Simulation summary

Formula, Theory, Remark, Thermochemical threshold E_th(0 K) [eV]
gas-phase dissociative electron attachment e⁻ + SiCl3(OPh) → SiCl2(OPh) + Cl⁻, PBE0-D3(BJ)//ωB97X-D3(BJ), not checked against measurements, 1.17
gas-phase negative ion formation via e⁻ + WF2Cl → WF2 + Cl⁻, r2SCAN-D4//ωB97X-D3(BJ), not checked against measurements; a ground state's spin is unsure, 0.88
gas-phase dissociative ionization e⁻ + Ta(vinyl)F4 → Ta(vinyl)F3 + F⁺ + 2 e⁻, ωB97M-V//ωB97X-D3(BJ), not checked against measurements, 23.49
gas-phase dissociative ionization e⁻ + BiPh → Bi⁺ + Ph + 2 e⁻, B2GP-PLYP-D3(BJ)//ωB97X-D3(BJ), not checked against measurements; an atom's spin-orbit lowering may be too small, 9.58